Calculated properties

Q: What does r²SCAN+rVV10 give for AuRb2AsS4 (P21/m, #11)?
A: The formation energy is -0.8 eV per atom.

Task: estimate the r²SCAN+rVV10 result for CaRbPSe4 (P21/m, #11).
Answer: energy above hull 0.0 meV/atom, cohesive energy 3.63 eV/atom and density 3.88 g/cm³

Task: estimate the r2SCAN result for YIrGa5 (P4/mmm).
Answer: interband ε2 (0.5 eV) 43, interband ε2 (0.75 eV) 37, interband ε2 (1 eV) 33, interband ε2 (1.25 eV) 26, interband ε2 (1.5 eV) 22 and interband ε2 (2 eV) 22

Q: What does r2SCAN give for PtMoZrHf (P4mm, #99)?
A: The permittivity at 633 nm (ε1) is 2.5 and the permittivity at 633 nm (ε2) is 24.

Task: estimate the r²SCAN+rVV10 result for C6H8CdI2N4 (C2/c, #15).
Answer: field gradient Vzz (Cd) -8.90 ×10²¹ V/m², field gradient's asymmetry (Cd) 0.06, field gradient Vzz (I) -17.9 ×10²¹ V/m², field gradient's asymmetry (I) 0.06, quadrupole coupling size (I) 298 MHz and highest NQR line (I) 89.4 MHz

Q: What does r2SCAN give for In3AgLa6 (P21/m, #11)?
A: The field gradient Vzz (Ag) is 1.65 ×10²¹ V/m² and the field gradient's asymmetry (Ag) is 0.26.

Task: estimate the r2SCAN result for Lu2Ba3O5F2 (I4/mmm, #139).
Answer: formation energy -3.6 eV per atom

Task: estimate the r2SCAN result for Ir2Ca3Ge4 (C2/m, #12).
Answer: elastic constant (C46) -1.1 GPa

Q: What does r2SCAN give for SnIn2Pd2RhLa3 (Amm2, #38)?
A: The electrons per atom (filled shells, Pd 4d) is 9.2, the band centre from the Fermi level (filled shells, Pd 4d) is -3.29 eV, the electrons per atom (filled shells, In 5s) is 1.1, the band centre from the Fermi level (filled shells, In 5s) is -5.52 eV, the electrons per atom (filled shells, In 5p) is 2.0 and the band centre from the Fermi level (filled shells, In 5p) is -2.16 eV.

Task: estimate the r²SCAN shifted to the HSE06 gap + SOC result for Th2SbON (I-4m2, #119).
Answer: calculated onset above band gap 0.13 eV, onset of direct absorption at 10 per μm 1.25 eV, direct absorption at 589 nm 14 per μm and efficiency of an ideal solar cell 0.5 μm thick by direct absorption 22.6 %

Q: What does r2SCAN give for Li3NaSi6 (Pnma, #62)?
A: The distance to the next valence band is 0.55 eV.

Q: What does r2SCAN give for PdAgLiF6 (P-31c, #163)?
A: The distance to the next valence band is 0.00 eV.

Task: estimate the r²SCAN+rVV10 result for C18H12N2NiS2 (P21/c).
Answer: bulk over shear modulus 2.42, longitudinal sound speed 3.80 km/s, transverse sound speed 1.96 km/s, mean sound speed 2.19 km/s, Debye temperature 307 K and minimum lattice thermal conductivity 0.95 W/(m K)

Q: What does r²SCAN+U+rVV10 give for CrYTlBr6 (C2, #5)?
A: The mean electron effective mass is 5.30 electron masses.

Q: What does r²SCAN+U give for VMn2O6 (P42/mnm, #136)?
A: The quadrupole coupling size (V) is 10.9 MHz and the highest NQR line (V) is 2.28 MHz.

Q: What does r2SCAN give for GaIr2LaCa (Imm2, #44)?
A: The absorption of a small sphere in water (400 to 700 nm) is 15 μm²/μm³ and the absorption of a small sphere in water (700 to 1350 nm) is 5.3 μm²/μm³.

Q: What does r²SCAN+U give for CsNpS2O8 (P21/c, #14)?
A: The field gradient Vzz (Cs) is -1.73 ×10²¹ V/m², the field gradient's asymmetry (Cs) is 0.90, the quadrupole coupling size (Cs) is 0.144 MHz and the highest NQR line (Cs) is 0.028 MHz.

Q: What does r²SCAN+rVV10 give for AuKTe3 (C2/c, #15)?
A: The electrons per atom (filled shells, Te 5p) is 4.3 and the band centre from the valence band top (filled shells, Te 5p) is -2.52 eV.

Task: estimate the r2SCAN result for HfMg (Pmmn, #59).
Answer: states at Fermi level with spin-orbit coupling 0.50 per eV per atom and cohesive energy with spin-orbit coupling 3.83 eV/atom

Q: What does r2SCAN give for Ga2Cu9Y (I41/amd, #141)?
A: The mean interband ε2 from 800 to 2500 nm is 53.

Q: What does r2SCAN give for Zr4P3S (R-3m, #166)?
A: The electrons per atom (filled shells, Zr 4d) is 3.1, the band centre from the Fermi level (filled shells, Zr 4d) is -3.51 eV, the electrons per atom (filled shells, P 3p) is 3.8, the band centre from the Fermi level (filled shells, P 3p) is -4.22 eV, the electrons per atom (filled shells, S 3p) is 4.7 and the band centre from the Fermi level (filled shells, S 3p) is -5.52 eV.

Task: estimate the r2SCAN result for TiYP (Pnma, #62).
Answer: field gradient Vzz (Y) -1.65 ×10²¹ V/m², field gradient's asymmetry (Y) 0.18, field gradient Vzz (Ti) -1.31 ×10²¹ V/m², field gradient's asymmetry (Ti) 0.52, quadrupole coupling size (Ti) 7.85 MHz and highest NQR line (Ti) 1.64 MHz

Q: What does r²SCAN shifted to the HSE06 gap give for ZnHg2S3 (P3m1, #156)?
A: The refractive index at 589 nm (across c) is 2.70 and the refractive index at 589 nm (along c) is 2.90.

Task: estimate the r²SCAN+U result for PaCo2AcO6 (R-3, #148).
Answer: site moments (Co) 2.57 μB and site moments (O) 0.08 μB

Task: estimate the r²SCAN+rVV10 result for NdLaNa2Se4 (P2/m, #10).
Answer: distance to the next valence band 0.00 eV

Q: What does r2SCAN give for Au2Pd5Cr (I4/mmm, #139)?
A: The formation energy is -0.1 eV per atom.

Task: estimate the r²SCAN+U result for CeRbCs2F6 (P21/c, #14).
Answer: energy above hull 5 meV/atom and density 4.24 g/cm³

Q: What does r2SCAN give for Zn3Y2Ba (P4/mmm, #123)?
A: The interband ε2 (0.5 eV) is 68, the interband ε2 (0.75 eV) is 32, the interband ε2 (1 eV) is 21, the interband ε2 (1.25 eV) is 20, the interband ε2 (1.5 eV) is 17 and the interband ε2 (2 eV) is 17.

Task: estimate the r2SCAN result for MnCa5P4 (Cm, #8).
Answer: mean spins with what they induce (Mn) 4.86 μB

Measurements on Al2O3 (phase not stated) find a formation enthalpy of -1676 kJ/mol (298.15 K).
Task: estimate the r2SCAN result for aluminium oxide (C2/m, #12).
Answer: formation energy -3.3 eV per atom

Task: estimate the r²SCAN+rVV10 result for Rb2N3Br (P4/mbm, #127).
Answer: mean Bader charge (Rb) 0.85 e, mean Bader charge (N) -0.29 e and mean Bader charge (Br) -0.83 e

Q: What does r2SCAN give for Ag2CaGe (P4/nmm, #129)?
A: The colour CIELAB (L*) is 82, the colour CIELAB (a*) is 1, the colour CIELAB (b*) is -1 and the colour CIELAB (C*) is 2.